Calculated properties

a-InGaZnO4 (low density, 5.24 g/cc), Zn atom (neighbours O at 1.87, 1.90 and 1.94 Å; nearest metal Ga at 3.12 Å; 3.5 Å from the defect) at interstitial H (charge +1; as a hydroxyl; nearest metals Zn at 2.5 Å, In at 2.7 Å, Ga at 3.2 Å, Ga at 3.4 Å and Zn at 3.5 Å)
functional: HSE06 ΔSCF on r2SCAN geometries
remark: not checked against measurements; a learned potential made the glass; without the cell's charged background, about 0.2 eV higher per unit of positive charge
zinc 2p core-level binding energy minus its mean value in the film without defects: 1.08 eV